atomic nitrogen incorporated interstitially just below the Al-terminated (100) facet of NiAl, the most weakly bound atom of an adsorbed layer of 10.6 N atoms/nm² (7 per cell), with the others left on the surface, most stable site up to 2.15 Å deep by r²SCAN+rVV10 on rescaled rev-vdW-DF2 geometries (remark: the same calculation in rev-vdW-DF2 missed its lab check on pure metals; metastable, as a structure with another adatom moved lies lower) -> energy relative to N on the surface 1.98 eV